With r2SCAN meta-GGA, we obtain for GaY₂Lu₃N₆ (P6̄m2, hexagonal) (keeping the Sc₃Y₂GaN₆ lattice) a calculated lowest direct bandgap of 1.606 eV.

With HSE06 hybrid DFT, we obtain for SnIn₃AgAu (Pmm2, orthorhombic) (at 4.5 GPa) a cell volume per atom of 22.9 Å3/atom.